Simulation summary

| crystal | symmetry | system | functional | remark | axial ¹⁸³W hyperfine coupling b (A∥ = a + 2b) [MHz] |
|---|---|---|---|---|---|
| ordered Hf₀.₅Zr₀.₅O₂ | Pc | substitutional La impurity at the Zr site neighboring a substitutional W impurity at the Hf site, polar orthorhombic phase, Hf and Zr in alternate (001) planes, charge 0, spin 1/2, about C1 symmetry, nucleus: W with 7 O at 1.85 to 2.28 Å, part of the defect and with the most spin | DD-PBE0 on HSE06 geometries | transition-metal guests' couplings missed their lab check; the orbital term is left out, and may be large; the isotropic part lacks core polarization | -35.5 |